1. (01-12) rhombohedral Ti2NbMo2 surface in R-3m, No. 166: r2SCAN surface formation energy 2.58 J m⁻²